W2S3Se in Cm, free-standing 2D crystal, number of layers: 2 by PBE+D3(BJ) => nearest-neighbor distance averaged over all atoms 2.428 Å, out-of-plane distance between the outermost atoms 9.500 Å, average spacing between neighboring layers 6.191 Å
(11-20)-oriented TaNbCN surface in R3m, film thickness 6.3 Å by GGA-PBE => nearest-neighbor distance averaged over all atoms 2.093 Å, film thickness t from the outermost nuclear positions 4.783 Å, shortest interatomic distance 2.030 Å
(110)-oriented rock-salt rubidium bromide surface in Fm-3m, film thickness 7.3 Å by GGA-PBEsol => nearest-neighbor distance averaged over all atoms 3.368 Å, film thickness t from the outermost nuclear positions 4.743 Å, shortest interatomic distance 3.349 Å
BiSbSeTe2 in P2/m, free-standing 2D crystal, number of layers: 3 by r²SCAN+D3(BJ) => nearest-neighbor distance averaged over all atoms 2.998 Å, out-of-plane distance between the outermost atoms 27.65 Å, average spacing between neighboring layers 10.24 Å
Fe2AsI in P4mm, sheet, 2 layers by PBE+D3(BJ) => nearest-neighbor distance averaged over all atoms 2.496 Å
(110)-oriented NiAl4 surface in I4/m, film thickness 8.6 Å by GGA-PBEsol => nearest-neighbor distance averaged over all atoms 2.451 Å, film thickness t from the outermost nuclear positions 7.670 Å, shortest interatomic distance 2.428 Å
GaAlAs2 in P3m1, (11-20) surface, 16.0 Å film by r2SCAN meta-GGA => nearest-neighbor distance averaged over all atoms 2.435 Å, film thickness t from the outermost nuclear positions 14.41 Å, shortest interatomic distance 2.394 Å
(100)-oriented MoPtNi surface in Imm2, film thickness 4.0 Å by GGA-PBEsol => nearest-neighbor distance averaged over all atoms 2.456 Å, film thickness t from the outermost nuclear positions 2.711 Å, shortest interatomic distance 2.226 Å
(0001)-oriented Pt2Ga3 surface in P-3m1, film thickness 20.9 Å by GGA-PBEsol => nearest-neighbor distance averaged over all atoms 2.549 Å, film thickness t from the outermost nuclear positions 19.30 Å, shortest interatomic distance 2.494 Å
(11-20)-oriented TaSi3C2Ge2 surface in P3m1, film thickness 5.1 Å by GGA-PBEsol => nearest-neighbor distance averaged over all atoms 1.999 Å, film thickness t from the outermost nuclear positions 4.649 Å, shortest interatomic distance 1.774 Å
(111)-oriented L12 MgAg3 surface, film thickness 9.4 Å by GGA-PBEsol => nearest-neighbor distance averaged over all atoms 2.851 Å, film thickness t from the outermost nuclear positions 7.233 Å, shortest interatomic distance 2.835 Å
(11-20)-oriented wurtzite indium monoantimonide surface, film thickness 6.9 Å by GGA-PBEsol => nearest-neighbor distance averaged over all atoms 2.814 Å, film thickness t from the outermost nuclear positions 5.121 Å, shortest interatomic distance 2.797 Å
(010)-oriented HfZrTiN3 surface in Imm2, film thickness 6.7 Å by GGA-PBE => nearest-neighbor distance averaged over all atoms 2.162 Å, film thickness t from the outermost nuclear positions 4.654 Å, shortest interatomic distance 2.040 Å
(010)-oriented CdZnSe2 surface in Pmc2_1, film thickness 21.6 Å by r2SCAN meta-GGA => nearest-neighbor distance averaged over all atoms 2.501 Å, film thickness t from the outermost nuclear positions 19.66 Å, shortest interatomic distance 2.456 Å
InGaAs2, film with its surfaces parallel to the (100) planes, thickness ≈ 12 Å, indexed as {11-20} in the underlying hexagonal cell, N substituted for the outermost As by GGA-PBEsol => nearest-neighbor distance averaged over all atoms 2.313 Å, out-of-plane distance between the outermost atoms 10.34 Å, nearest-neighbour distance from a substitution site to the rest of the slab 1.849 Å
orthorhombic PtSi in Pnma, (001) surface, 5.9 Å film by GGA-PBEsol => nearest-neighbor distance averaged over all atoms 2.407 Å, film thickness t from the outermost nuclear positions 4.853 Å, shortest interatomic distance 2.385 Å
(100)-oriented PdNiGe2 surface in Pmn2_1, film thickness 5.3 Å by GGA-PBEsol => nearest-neighbor distance averaged over all atoms 2.354 Å, film thickness t from the outermost nuclear positions 3.554 Å, shortest interatomic distance 2.299 Å
ZrVSe4 in Pc, (010) surface, 12.6 Å film by GGA-PBEsol => nearest-neighbor distance averaged over all atoms 2.510 Å, film thickness t from the outermost nuclear positions 12.10 Å, shortest interatomic distance 2.354 Å
(11-20)-oriented AlBP2 surface in P3m1, film thickness 7.0 Å by GGA-PBEsol => nearest-neighbor distance averaged over all atoms 2.037 Å, film thickness t from the outermost nuclear positions 6.084 Å, shortest interatomic distance 1.908 Å
(100)-oriented RhCo surface in Pmmn, film thickness 6.5 Å by DFT-LDA => nearest-neighbor distance averaged over all atoms 2.419 Å, film thickness t from the outermost nuclear positions 5.078 Å, shortest interatomic distance 2.347 Å
Ta2Sn2Se5S3, free-standing 2D crystal by r2SCAN meta-GGA => nearest-neighbor distance averaged over all atoms 2.558 Å, out-of-plane distance between the outermost atoms 3.141 Å, a-axis length 7.235 Å, lattice constant b 13.39 Å, average distance between S and its 3 nearest neighbours 2.553 Å, average distance between Se and its 3 nearest neighbours 2.679 Å
(101)-oriented PtPb4 surface in P4/nbm, film thickness 8.9 Å by GGA-PBEsol => nearest-neighbor distance averaged over all atoms 2.796 Å, film thickness t from the outermost nuclear positions 7.257 Å, shortest interatomic distance 2.769 Å
ZrSnN2Cl2 in C2/m, free-standing 2D crystal, number of layers: 2 by PBE+D3(BJ) => nearest-neighbor distance averaged over all atoms 2.312 Å, out-of-plane distance between the outermost atoms 15.92 Å, average spacing between neighboring layers 9.448 Å
(010)-oriented HfTiGe2 surface in Amm2, film thickness 7.6 Å by GGA-PBEsol => nearest-neighbor distance averaged over all atoms 2.668 Å, film thickness t from the outermost nuclear positions 5.984 Å, shortest interatomic distance 2.607 Å